Calculated properties

crystal  space group  method  density of states at the Fermi level with spin-orbit coupling [per eV per atom]
Yb$_{2}$Mn$_{12}$P$_{7}$  P-6, No. 174  DFT (r2SCAN)  0.67